| crystal | system | functional | remark | result |
|---|---|---|---|---|
| a-InGaZnO (In:Ga:Zn = 2:1:1) | In atom (with a share of the trapped electrons; neighbours O at 2.15, 2.22, 2.30, 2.41 and 2.50 Å; nearest metal Ga at 2.80 Å; 1.76 Å from the defect) at an O vacancy holding one H (charge -1; as H on metal; the missing O was bonded to 1 In, 1 Ga and 1 Zn; nearest metals Ga at 1.5 Å, In at 1.8 Å, Zn at 2.1 Å, In at 3.6 Å and In at 3.6 Å) | HSE06 on r²SCAN geometries | such values missed their lab check, which had only other elements; a learned potential made the glass; it may ionize in a larger cell; metals trap two of the electrons, and in HSE06 such forms are almost never as stable as charge +1 | C_Q(¹¹⁵In) 219 MHz; quadrupolar asymmetry 0.36 |
| amorphous In-Zn oxide (In:Zn = 2:1) | In atom (bonded to 6 O at 2.09 to 2.44 Å), defect-free, quenched sample 8 | HSE06 on r²SCAN geometries | such values missed their lab check, which had only other elements; a learned potential made the glass | C_Q(¹¹⁵In) 284 MHz |
| amorphous In-Ga-Zn oxide (In:Ga:Zn = 3:2:1) | In atom (bonded to 5 O and 1 H; to 5 O without the defect; 2.22 Å from the defect) at an O vacancy holding one H (charge -1; as H on metal; the missing O was bonded to 2 In, 1 Ga and 1 Zn; nearest metals Ga at 1.9 Å, Zn at 2.1 Å, In at 2.2 Å, In at 2.4 Å and In at 3.6 Å) | HSE06 on r²SCAN geometries | such values missed their lab check, which had only other elements; a learned potential made the glass; it may ionize in a larger cell; metals trap two of the electrons, and in HSE06 such forms are almost never as stable as charge +1 | C_Q(¹¹⁵In) -309 MHz |
| a-InGaZnO (In:Ga:Zn = 4:1:1) | In atom (bonded to 5 O; 2.58 Å from the defect) at interstitial H (charge -1; as a hydroxyl; nearest metals In at 2.4 Å, Ga at 2.5 Å, In at 2.5 Å, In at 2.6 Å and Zn at 2.7 Å) | HSE06 on r²SCAN geometries | such values missed their lab check, which had only other elements; a learned potential made the glass; it may ionize in a larger cell; metals trap two of the electrons, and in HSE06 such forms are almost never as stable as charge +1; includes a lasting rearrangement of the glass | C_Q(¹¹⁵In) -200 MHz |
| amorphous In-Ga-Zn oxide (In:Ga:Zn = 3:1:1) | In atom (bonded to 5 O; 3.72 Å from the defect) at interstitial H (charge -1; as H on metal; nearest metals In at 1.8 Å, In at 2.0 Å, Ga at 3.2 Å, Zn at 3.3 Å and Ga at 3.5 Å) | LAK on r²SCAN geometries | such values missed their lab check, which had only other elements; a learned potential made the glass; usually not the lowest form at this charge | C_Q(¹¹⁵In) -232 MHz |
| a-InGaZnO (In:Ga:Zn = 2:1:3) | In atom (bonded to 4 O; 3.51 Å from the defect) at interstitial H (charge -1; as a hydroxyl; nearest metals Zn at 2.4 Å, Ga at 2.5 Å, Ga at 2.5 Å, Ga at 2.6 Å and Zn at 3.3 Å) | LAK on r²SCAN geometries | such values missed their lab check, which had only other elements; a learned potential made the glass; metals trap two of the electrons, and in HSE06 such forms are almost never as stable as charge +1; includes a lasting rearrangement of the glass; the sign means little, as η is near 1 | C_Q(¹¹⁵In) 305 MHz |
| a-In2O3 | In atom (with a share of the trapped electrons; neighbours O at 2.09, 2.14, 2.14 and 2.28 Å; nearest metal In at 3.08 Å; 1.81 Å from the defect) at an O vacancy with one H 3.8 Å away (charge -1; as H on metal; the missing O was bonded to 3 In; the metals nearest to the vacant site are In at 1.8 Å, In at 1.9 Å, In at 2.2 Å, In at 3.5 Å and In at 3.5 Å) | HSE06 on r²SCAN geometries | such values missed their lab check, which had only other elements; a learned potential made the glass; it may ionize in a larger cell; metals trap two of the electrons, and in HSE06 such forms are almost never as stable as charge +1 | C_Q(¹¹⁵In) -224 MHz; quadrupolar asymmetry 0.80 |
| a-InGaZnO (In:Ga:Zn = 1:1:4) | In atom (bonded to 5 O at 2.06 to 2.24 Å), undefected host, quenched structure no. 5 | r2SCAN | such values missed their lab check, which had only other elements; a learned potential made the glass | C_Q(¹¹⁵In) -194 MHz; quadrupolar asymmetry 0.84 |
| amorphous In-Ga-Zn oxide (In:Ga:Zn = 2:3:1) | In atom (with a share of the trapped electrons; neighbours O at 2.12, 2.15, 2.23 and 2.42 Å; nearest metal In at 2.95 Å; 1.82 Å from the defect) at an O vacancy with one H 3.4 Å away (charge -1; as H on metal; the missing O was bonded to 2 In, 1 Ga and 1 Zn; the metals nearest to the vacant site are In at 1.5 Å, In at 1.8 Å, In at 2.6 Å, In at 2.8 Å and Ga at 3.4 Å) | HSE06 on r²SCAN geometries | such values missed their lab check, which had only other elements; a learned potential made the glass; metals trap two of the electrons, and in HSE06 such forms are almost never as stable as charge +1 | C_Q(¹¹⁵In) 246 MHz; quadrupolar asymmetry 0.62 |
| amorphous In-Zn oxide (In:Zn = 1:5) | In atom (bonded to 6 O; 3.91 Å from the defect) at an O vacancy (charge +2; the missing O was bonded to 4 Zn; nearest metals Zn at 1.9 Å, Zn at 2.0 Å, Zn at 2.1 Å, Zn at 2.9 Å and Zn at 3.3 Å) | LAK on r²SCAN geometries | such values missed their lab check, which had only other elements; a learned potential made the glass; the sign means little, as η is near 1 | C_Q(¹¹⁵In) 100 MHz |
| amorphous InGaO_x (In/Ga = 2/1) | In atom (bonded to 6 O; 2.77 Å from the defect) at interstitial H (charge -1; as a hydroxyl; nearest metals Ga at 2.3 Å, Ga at 2.4 Å, In at 2.6 Å, In at 2.8 Å and Ga at 3.0 Å) | r2SCAN | such values missed their lab check, which had only other elements; a learned potential made the glass; it may ionize in a larger cell; metals trap two of the electrons, and in HSE06 such forms are almost never as stable as charge +1; includes a lasting rearrangement of the glass | C_Q(¹¹⁵In) -212 MHz; quadrupolar asymmetry 0.69 |
| a-InGaZnO (In:Ga:Zn = 1:2:1) | In atom (bonded to 5 O at 2.05 to 2.33 Å), undefected host, quenched structure no. 6 | HSE06 on r²SCAN geometries | such values missed their lab check, which had only other elements; a learned potential made the glass | C_Q(¹¹⁵In) -172 MHz |